Calculated properties

[DFT (LDA)] CaY3Ni8 (space group Cm), Cu substituting for Ni (site 3 of 4), 1 in 24: average DOS within approximately ±0.4 eV of the Fermi level = 0.750 states/eV per atom